Computed values

Formula	System	Theory	Remark	ε∞ (E ⊥ c)	High-frequency relative permittivity ε$_∞$ along c
Sc-doped wurtzite GaN with Sc on 41.7% of cation sites	relaxed lattice parameters and positions (zero stress), one Ga$_{28}$Sc$_{20}$N$_{48}$ SQS, no configurational averaging	DFT-HSE06	the same calculation in r2SCAN+rVV10 missed its lab check	5.41	5.58
Sb-doped wurtzite GaN with Sb on 8.33% of cation sites	relaxed lattice parameters and positions (zero stress), one Ga$_{44}$Sb$_4$N$_{48}$ SQS, no configurational averaging	DFT-HSE06	the same calculation in r2SCAN+rVV10 missed its lab check	5.67	5.91
wurtzite-structure AlN alloyed with La at 8.33% cation-site occupancy, La atoms filling entire columns along c	no applied stress or strain, modeled with an Al$_{44}$La$_4$N$_{48}$ cell	DFT (LDA)	the same calculation in r2SCAN+rVV10 missed its lab check	5.02	5.09
Mg-doped wurtzite ZnO with Mg on 33.3% of cation sites	relaxed lattice parameters and positions (zero stress), one Zn$_{32}$Mg$_{16}$O$_{48}$ SQS, no configurational averaging	DFT-HSE06	the same calculation in r2SCAN+rVV10 missed its lab check	3.33	3.39
wurtzite GaN with Sc on 50% of the cation sites, with the dopants confined to every second basal plane	stress-free, Ga24Sc24N48 cell	DFT-r2SCAN	the same calculation in r2SCAN+rVV10 missed its lab check	6.12	5.90
Gd-doped wurtzite GaN with Gd on 8.33% of cation sites	(0001) film, in-plane biaxial strain -2%, a single quasi-random Ga$_{44}$Gd$_4$N$_{48}$ configuration	r2SCAN+rVV10	this method missed its lab check	5.53	5.82
Ti-substituted wurtzite Al$_{0.67}$Sc$_{0.33}$N (cation-site fraction 6.25%) with compensating cation vacancies (cation-site fraction 2.08%)	relaxed lattice parameters and positions (zero stress), one Al$_{28}$Sc$_{16}$Ti$_3$N$_{48}$ SQS, no configurational averaging	DFT (LDA)	the same calculation in r2SCAN+rVV10 missed its lab check	5.77	6.21
wurtzite GaN alloyed with Ca and Zr at 4.17% and 4.17% of the cation sites, respectively	relaxed lattice parameters and positions (zero stress), one Ga$_{44}$Ca$_2$Zr$_2$N$_{48}$ SQS, no configurational averaging	DFT (LDA)	the same calculation in r2SCAN+rVV10 missed its lab check	5.86	6.05
Hf-substituted wurtzite AlN (cation-site fraction 18.8%) with compensating cation vacancies (cation-site fraction 6.25%)	relaxed lattice parameters and positions (zero stress), one Al$_{36}$Hf$_9$N$_{48}$ SQS, no configurational averaging	r2SCAN+rVV10	this method missed its lab check	4.79	5.05
Si-substituted wurtzite ZnO (cation-site fraction 4.17%) with compensating cation vacancies (cation-site fraction 4.17%)	relaxed lattice parameters and positions (zero stress), one Zn$_{44}$Si$_2$O$_{48}$ SQS, no configurational averaging	DFT (LDA)	the same calculation in r2SCAN+rVV10 missed its lab check	4.70	4.78
wurtzite GaN alloyed with Mg and Zr at 12.5% and 12.5% of the cation sites, respectively	relaxed lattice parameters and positions (zero stress), one Ga$_{36}$Mg$_6$Zr$_6$N$_{48}$ SQS, no configurational averaging	DFT (LDA)	the same calculation in r2SCAN+rVV10 missed its lab check	6.05	6.30
wurtzite GaN with Y on 16.7% of the cation sites	(0001) film at -3% biaxial strain, one quasi-random Ga40Y8N48 cell	DFT (LDA)	the same calculation in r2SCAN+rVV10 missed its lab check	6.00	6.28